{"formula": "N replacing O near the interface of an amorphous Al2O3 layer on amorphous InGaZnO4", "case": "2.7 Å into the amorphous InGaZnO4 from interface 2", "xc": "HSE", "remark": "one site in one model; a metastable level; includes a wider rearrangement of the stack; this method missed its lab check", "Et − Ev (0/-1), a-InGaZnO4 [eV]": 1.29}
{"formula": "interstitial H near the interface of amorphous SiO2 on amorphous InGaZnO4", "case": "1.0 Å into the amorphous InGaZnO4 from interface 1, bonded to 1 O at charge +1, bonded to 2 Ga at charge -1", "xc": "TASK", "remark": "one site in one model; a metastable level in HSE06; the glass itself may hold the carrier; the same calculation in HSE06 missed its lab check", "Et − Ev (0/-1), a-InGaZnO4 [eV]": 0.73}
{"formula": "V_O with added H near the a-HfO2/a-InGaZnO4 interface", "case": "1.1 Å into the amorphous HfO2 from interface 1", "xc": "r²SCAN", "remark": "one site in one model; a metastable level in HSE06; the passivant doesn't stay bonded at the defect; includes a wider rearrangement of the stack; its depth differs with its charge; the same calculation in HSE06 missed its lab check", "Et − Ev (+2/+1), a-InGaZnO4 [eV]": 0.87}